First-principles data

optB86b-vdW gives Ta2Nb2CN in P3m1 (+2% biaxial strain in the (0001) plane, other dimensions held) a density of states within about 0.2 eV of the Fermi level of 0.405 states/eV per atom, an energy relative to the unstrained cell of 18.46 meV/atom and a mean in-plane stress, positive in tension of 10.63 GPa. HSE06 gives B1 Si1 in R3m a density of states within about 0.2 eV of the Fermi level of 0.193 states/eV per atom and a mean Fermi velocity of 14.28 10⁵ m/s. r2SCAN+SOC gives In1 V2 in I4/mmm ((001) in-plane biaxial strain of -3%) a density of states within about 0.2 eV of the Fermi level of 0.600 states/eV per atom, a mean Fermi velocity of 4.014 10⁵ m/s, an energy relative to the unstrained cell of 26.75 meV/atom and a mean in-plane stress, positive in tension of -9.251 GPa. HSEsol+SOC gives rutile WO2 ((100) in-plane biaxial strain of -1%) a density of states within about 0.2 eV of the Fermi level of 0.160 states/eV per atom. PBEsol+SOC predicts that Mo1 Nb1 Pd1 in P4/nmm ((001) in-plane biaxial strain of +2%) has a density of states within about 0.2 eV of the Fermi level of 0.736 states/eV per atom. HSE06 predicts that Co1 La1 P1 in I4_1md ((001) in-plane biaxial strain of -0.8%) has a density of states within about 0.2 eV of the Fermi level of 0.482 states/eV per atom, an energy relative to the unstrained cell of 1.679 meV/atom and a mean in-plane stress, positive in tension of -1.659 GPa. HSE06 gives Cu1 La2 Pt1 Zn4 in Amm2 a density of states within about 0.2 eV of the Fermi level of 0.339 states/eV per atom. PBEsol predicts that Pt2Cu2AsPS4 in Cm (at 8 GPa) has a density of states within about 0.2 eV of the Fermi level of 0.056 states/eV per atom. HSE06 predicts that Mg1 P1 Pt5 in P4/mmm has a density of states within about 0.2 eV of the Fermi level of 0.297 states/eV per atom. PBEsol gives Ag1 Al1 in P4/mmm a density of states within about 0.2 eV of the Fermi level of 0.362 states/eV per atom, a mean Fermi velocity of 9.803 10⁵ m/s, a Drude plasma energy (mean over directions) of 8.339 eV, a Drude plasma energy (in the basal plane) of 8.269 eV, a Drude plasma energy (along c) of 8.477 eV and a resistivity times mean free path, ρλ (mean over directions) of 8.069 10⁻¹⁶ Ω m². r²SCAN gives MgNiP in I4/mmm a density of states within about 0.2 eV of the Fermi level of 0.232 states/eV per atom, a Drude plasma energy (mean over directions) of 3.961 eV, a Drude plasma energy (in the basal plane) of 4.495 eV, a Drude plasma energy (along c) of 2.580 eV, a resistivity times mean free path, ρλ (mean over directions) of 20.58 10⁻¹⁶ Ω m² and a resistivity times mean free path, ρλ (in the basal plane) of 16.49 10⁻¹⁶ Ω m². PBEsol predicts that Zr2MoCu in P4/mmm (on the lattice of Zr2MoAu) has a density of states within about 0.2 eV of the Fermi level of 0.958 states/eV per atom and a mean Fermi velocity of 3.500 10⁵ m/s.